DFT results

Compound; System; Method; Remark; Harmonic free energy of adsorption at 10 Pa (200 °C) [eV]; Harmonic free energy of adsorption at 10 Pa (300 °C) [eV]; Harmonic free energy of adsorption at 10 Pa (400 °C) [eV]
AlClI2 adsorbed on Al-terminated D023-ZrAl3(110); -; RPBE//rev-vdW-DF2; "the same calculation in rev-vdW-DF2 missed its lab check on binding energies; some starts fell apart, so it may be short-lived"; -0.16; 0.11; 0.38
CH4 on the Al/Cu-terminated (101) facet of the θ phase of CuAl2; -; optB88-vdW//rev-vdW-DF2; the same calculation in rev-vdW-DF2 missed its lab check on binding energies; 0.62; 0.77; 0.91
CH3CHCH2 surface species on a Ni2Al3(10-11) slab with aluminum termination; -; r2SCAN+rVV10//rev-vdW-DF2; the same calculation in rev-vdW-DF2 missed its lab check on binding energies; -0.37; -0.10; 0.17
CH2CNH on Pt(111); -; r2SCAN+rVV10//rev-vdW-DF2; the same calculation in rev-vdW-DF2 missed its lab check on binding energies; -0.99; -0.70; -0.42
Al(N,N'-dimethylacetamidinate)(C2H5)2 on Al-terminated NiAl(100); Me-amd: N,N'-dimethylacetamidinate; r2SCAN+rVV10//rev-vdW-DF2; "the same calculation in rev-vdW-DF2 missed its lab check on binding energies; a bond is so stretched that an adsorbate may be little more than its pieces"; -1.74; -1.36; -0.99
Al(C2H5)2I on the Al/Cu-terminated η2-CuAl(001) surface, with a the longest and b the shortest cell axis; -; RPBE//rev-vdW-DF2; the same calculation in rev-vdW-DF2 missed its lab check on binding energies; 0.71; 1.00; 1.28
cyclo[CH2CH2CH2CH2CHCH]* on Si/Ti-terminated Ti5Si3(0001); -; r2SCAN+rVV10//rev-vdW-DF2; "the same calculation in rev-vdW-DF2 missed its lab check on binding energies; run without spin, with rev-vdW-DF2's change with spin added; the program warned about an electronic state"; -0.62; -0.34; -0.06
Al(C2H5)3 adsorbed on the Al/Ru-terminated RuAl(110) surface; -; optB88-vdW//rev-vdW-DF2; the same calculation in rev-vdW-DF2 missed its lab check on binding energies; -0.82; -0.50; -0.19
MoO2I surface species on tetragonal MoSi2(110) with Mo and Si in the outermost layer; -; r2SCAN+rVV10//rev-vdW-DF2; the same calculation in rev-vdW-DF2 missed its lab check on binding energies; -3.51; -3.21; -2.91